Computed values

Crystal; Space group; Case; Method; Remark; Result
an extra Mo atom in amorphous Ga2O3; -; charge +5, mean over cells' lowest sites; r²SCAN; "this method missed its lab check; a learned potential made the glass"; nearest-neighbour distance from Mo 1.79 Å
molybdenum interstitial in amorphous La2O3; -; charge +2, mean over cells' lowest sites; r²SCAN; "this method missed its lab check; a learned potential made the glass; charge or spin leaves the guest in some cells"; nearest-neighbour distance from Mo 2.04 Å
an extra Mo atom in organosilicate glass (SiCOH) with two methyl groups to three Si; -; charge +1, mean over cells' lowest sites; r²SCAN; "this method missed its lab check; the glass is a bond-switching model"; nearest-neighbour distance from Mo 1.82 Å
additional Mo atom dissolved in a-SiC:H (42% H); -; charge +1, mean over cells' lowest sites; r²SCAN; "this method missed its lab check; the glass is a bond-switching model"; nearest-neighbour distance from Mo 1.74 Å
Si; Fd-3m; interstitial Mo at the Frank partial of interstitial type, Burgers vector 1/3⟨111⟩, line along ⟨110⟩, fault plane (111), core structure: 5/7 ring, with every atom fourfold, one defect per 15.4 Å of line; r²SCAN; -; "nearest-neighbor distance of Mo in bulk, q = 0 2.44 Å; Lowdin charge of Mo, bulk defect in charge state 0 0.10 e; V_rel in bulk (charge state 0) 3.0 Å³"
molybdenum interstitial in hydrogenated silicon nitride glass (SiN:H), 20 at.% hydrogen; -; charge +3, mean over cells' lowest sites; r²SCAN; "this method missed its lab check; the glass is a bond-switching model; the guest binds to a flaw of the glass in some cells"; nearest-neighbour distance from Mo 2.04 Å
an extra Mo atom in amorphous SiBCN with 8% H; -; charge 0, mean over cells' lowest sites; r²SCAN; "this method missed its lab check; the glass is a bond-switching model; the guest binds to a flaw of the glass in some cells"; nearest-neighbour distance from Mo 2.01 Å